DFT results

Within HSE06 on r2SCAN+rVV10 geometries, monoclinic (P21/c) HfO2 with Y on 6.25% of the cation sites and Nb on 6.25% of the cation sites (clamped to the polar phase's (001) plane at 0% biaxial strain, in its own lowest orientation, one quasi-random Hf28Y2Nb2O64 cell) (remark: not checked against measurements) is found to have an energy relative to the polar Pca21 film of -50.3 meV per formula unit. monoclinic P21/c HfO2 doped with 6.25% Ce on the cation sites (in-plane cell vectors of the polar phase's (001) plane scaled by +1% biaxial strain, own orientation of lowest energy, one special quasi-random Hf30Ce2O64 cell) was studied in r2SCAN+rVV10 (remark: not checked against measurements), where its energy relative to the polar Pca21 film equals -26.5 meV per formula unit. Within r2SCAN+rVV10, t-Hf0.5Zr0.5O2:Sr (P42/nmc) with 6.25% Sr on the cation sublattice and 3.12% charge-compensating V_O on the O sublattice (in-plane cell vectors of the polar phase's (111) plane scaled by 0% biaxial strain, own orientation of lowest energy, one special quasi-random Hf15Zr15Sr2O62 cell) (remark: this method missed its lab check; the tetragonal cell is distorted, and is tetragonal only on average) is found to have an energy relative to the polar Pca21 film of -17.1 meV per formula unit. vacancy-compensated Er-doped Pca2₁ ZrO2, Er on 6.25% of cation sites and vacancies on 1.56% of O sites (in-plane cell vectors of the polar phase's (111) plane scaled by +2% biaxial strain, own orientation of lowest energy, one special quasi-random Zr30Er2O63 cell) was studied in HSE06 on r2SCAN+rVV10 geometries (remark: not checked against measurements), where its energy relative to the polar Pca21 film equals 0.0 meV per formula unit. Within r2SCAN, t-ZrO2:Be (P42/nmc) with 3.12% Be on the cation sublattice and 1.56% charge-compensating V_O on the O sublattice (in-plane cell vectors of the polar phase's (111) plane scaled by 0% biaxial strain, own orientation of lowest energy, one special quasi-random Zr31BeO63 cell) (remark: the same calculation in r2SCAN+rVV10 missed its lab check) is found to have an energy relative to the polar Pca21 film of -1.1 meV per formula unit. La-doped antipolar orthorhombic Pbca ZrO2 with 6.25% La on the cation sites and 1.56% charge-compensating O vacancies on the O sites (in-plane cell vectors of the polar phase's (001) plane scaled by +1% biaxial strain, own orientation of lowest energy, one special quasi-random Zr30La2O63 cell) was studied in PBEsol (remark: not checked against measurements), where its energy relative to the polar Pca21 film equals -7.3 meV per formula unit. Within LDA, monoclinic P21/c ZrO2 doped with 12.5% Ti on the cation sites (in-plane cell vectors of the polar phase's (001) plane scaled by 0% biaxial strain, own orientation of lowest energy, one special quasi-random Zr28Ti4O64 cell) (remark: not checked against measurements) is found to have an energy relative to the polar Pca21 film of -41.6 meV per formula unit. Within LDA, vacancy-compensated La-doped Pca2₁ HfO2, La on 6.25% of cation sites and vacancies on 1.56% of O sites (in-plane cell vectors of the polar phase's (111) plane scaled by +2% biaxial strain, own orientation of lowest energy, one special quasi-random Hf30La2O63 cell) (remark: not checked against measurements) is found to have an energy relative to the polar Pca21 film of 0.0 meV per formula unit. Within r2SCAN, vacancy-compensated Ba-doped Pca2₁ Hf0.5Zr0.5O2, Ba on 3.12% of cation sites and vacancies on 1.56% of O sites (in-plane cell vectors of the polar phase's (111) plane scaled by -3% biaxial strain, own orientation of lowest energy, one special quasi-random Zr16Hf15BaO63 cell) (remark: not checked against measurements) is found to have an energy relative to the polar Pca21 film of 0.0 meV per formula unit. Within PBEsol, Lu-doped antipolar orthorhombic Pbca ZrO2 with 6.25% Lu on the cation sites and 1.56% charge-compensating O vacancies on the O sites (in-plane cell vectors of the polar phase's (001) plane scaled by -2% biaxial strain, own orientation of lowest energy, one special quasi-random Zr30Lu2O63 cell) (remark: not checked against measurements) is found to have an energy relative to the polar Pca21 film of -36.8 meV per formula unit. Al-Ta co-doped Pbcn HfO2 (6.25 cat.% Al, 6.25 cat.% Ta) (in-plane cell vectors of the polar phase's (001) plane scaled by -2% biaxial strain, own orientation of lowest energy, one special quasi-random Hf28Al2Ta2O64 cell) was studied in PBEsol (remark: not checked against measurements), where its energy relative to the polar Pca21 film equals -7.8 meV per formula unit. tetragonal (P42/nmc) ZrO2 with N on 3.12% of the anion sites and compensating vacancies on 1.56% of the O sites (clamped to the polar phase's (111) plane at +2% biaxial strain, in its own lowest orientation, Zr32O61N2 cell) was studied in LDA (remark: the same calculation in r2SCAN+rVV10 missed its lab check; the tetragonal cell is distorted, and is tetragonal only on average), where its energy relative to the polar Pca21 film equals -5.7 meV per formula unit. polar orthorhombic (Pca21) HfO2 with La on 12.5% of the cation sites and compensating vacancies on 3.12% of the O sites (clamped to the polar phase's (001) plane at +2% biaxial strain, in its own lowest orientation, one quasi-random Hf28La4O62 cell) was studied in HSE06 on r2SCAN+rVV10 geometries (remark: not checked against measurements; the polar phase is strongly distorted), where its energy relative to the polar Pca21 film equals -9.9 meV per formula unit. Within LDA, (Y, Ta) co-doped monoclinic HfO2 (P21/c) with 6.25% Y and 6.25% Ta on the cation sites (in-plane cell vectors of the polar phase's (001) plane scaled by +2% biaxial strain, own orientation of lowest energy, one special quasi-random Hf28Y2Ta2O64 cell) (remark: not checked against measurements) is found to have an energy relative to the polar Pca21 film of -75.0 meV per formula unit. Within r2SCAN+rVV10, Ga-doped antipolar orthorhombic Pbca ZrO2 with 6.25% Ga on the cation sites and 1.56% charge-compensating O vacancies on the O sites (in-plane cell vectors of the polar phase's (111) plane scaled by +2% biaxial strain, own orientation of lowest energy, one special quasi-random Zr30Ga2O63 cell) (remark: not checked against measurements) is found to have an energy relative to the polar Pca21 film of 12.6 meV per formula unit. t-ZrO2:Gd (P42/nmc) with 12.5% Gd on the cation sublattice and 3.12% charge-compensating V_O on the O sublattice (in-plane cell vectors of the polar phase's (111) plane scaled by 0% biaxial strain, own orientation of lowest energy, one special quasi-random Zr28Gd4O62 cell) was studied in r2SCAN (remark: the same calculation in r2SCAN+rVV10 missed its lab check; a more distorted form of the stress-free polar phase is lower; the tetragonal cell is distorted, and is tetragonal only on average), where its energy relative to the polar Pca21 film equals -41.9 meV per formula unit.